Q: What does PET-MAD-S 1.6 (machine-learned potential) give for CuAgCdGeSe2Te2 in P1?
A: The shear modulus (Hill average) is 16.84 GPa, the Young's modulus (Hill average) is 45.30 GPa, the Poisson's ratio (Hill average) is 0.345, the longitudinal speed of sound in a polycrystal is 3.495 km/s, the transverse speed of sound in a polycrystal is 1.701 km/s and the elastic Debye temperature is 188.6 K.

Q: What does MACE-MPA-0 (machine-learned potential) give for Ti2MoPt in P4/mmm?
A: The shear modulus (Hill average) is 66.14 GPa, the Young's modulus (Hill average) is 176.4 GPa, the elastic constant C11 is 285.8 GPa, the elastic constant C12 is 135.3 GPa, the elastic constant C13 is 112.2 GPa and the elastic constant C33 is 296.3 GPa.

Q: What does PBEsol give for Ag3TaSeTe3 in R3m?
A: The shear modulus (Hill average) is 21.03 GPa, the Young's modulus (Hill average) is 56.09 GPa, the elastic constant C11 is 72.61 GPa, the elastic constant C12 is 30.45 GPa and the elastic constant C13 is 44.37 GPa.

Q: What does SevenNet-0 (machine-learned potential) give for Sc5Bi4Te in I4/mmm?
A: The shear modulus (Hill average) is 16.99 GPa, the Young's modulus (Hill average) is 46.35 GPa, the elastic constant C11 is 73.74 GPa, the elastic constant C12 is 59.39 GPa, the elastic constant C13 is 35.80 GPa and the elastic constant C33 is 103.6 GPa.